{"compound": "Fm-3m GdSb(100) on a P21/m MoTe2(001) substrate", "method": "r2SCAN+rVV10", "ideal work of separation [J/m²]": 0.42, "minimum interfacial distance [Å]": 3.25, "contact potential V_c [eV]": -0.63}
{"compound": "I4/m Nb4N5(001) on C2/m HgCdO2(11-1)", "method": "r2SCAN+rVV10", "remark": "this method failed a lab check: work of separation", "ideal work of separation [J/m²]": 2.45}
{"compound": "Mg(0001)/Ni2Si(101) interface", "method": "r2SCAN+rVV10", "remark": "this method failed its lab check", "ideal work of separation [J/m²]": 2.48, "adhesion work (no more than twice the surface energy of the metal) [J/m²]": 1.33, "contact angle (CA) [deg]": 0}
{"compound": "P63mc CdS(10-10) on an I41/amd HfSiO4(100) substrate", "method": "r2SCAN+rVV10", "ideal work of separation [J/m²]": 0.38, "minimum interfacial distance [Å]": 2.42, "interface dipole Δ [eV]": 0.64}
{"compound": "I4/mmm KrF2(101) on Pmn21 Cu2CdGeS4(010)", "method": "r2SCAN+rVV10", "ideal work of separation [J/m²]": 0.94, "minimum interfacial distance [Å]": 1.78, "interface dipole Δ [eV]": 2.37}
{"compound": "Fm-3m MgS(100) on Fm-3m TmN(100)", "method": "r2SCAN+rVV10", "ideal work of separation [J/m²]": 0.66, "minimum interfacial distance [Å]": 2.16, "interface dipole Δ [eV]": 0.24}
{"compound": "Sr(001)/Ti2N(111) interface", "method": "r2SCAN+rVV10", "ideal work of separation [J/m²]": 1.23, "adhesion work (no more than twice the surface energy of the metal) [J/m²]": 0.84, "contact angle (CA) [deg]": 0, "separation between the metal and substrate slabs [Å]": 2.63}
{"compound": "Pm-3m TbMg(111) on a C2/c Ta2O5(100) substrate", "method": "r2SCAN+rVV10", "remark": "this method failed a lab check: work of separation", "ideal work of separation [J/m²]": 1.86}
{"compound": "R-3m Sb(0001) on a P42/ncm AuI(001) substrate", "method": "r2SCAN+rVV10", "remark": "this method failed a lab check: work of separation", "ideal work of separation [J/m²]": 0.22}
{"compound": "P-3m1 Sb2Te(0001) on a Pca21 HfO2(100) substrate", "method": "r2SCAN+rVV10", "remark": "this method failed a lab check: work of separation", "ideal work of separation [J/m²]": 0.41}
{"compound": "Pnnm In4Se3(100) on an I4/m Ga2Te5(101) substrate", "method": "r2SCAN+rVV10", "ideal work of separation [J/m²]": 0.66, "minimum interfacial distance [Å]": 2.46, "interface dipole Δ [eV]": 0.30}
{"compound": "Cr(110)/Y2SiO5(−111) interface", "method": "r2SCAN+rVV10", "remark": "this method failed a lab check: a work of adhesion's change between two substrates", "ideal work of separation [J/m²]": 1.61, "adhesion work (no more than twice the surface energy of the metal) [J/m²]": 1.61, "contact angle (CA) [deg]": 119}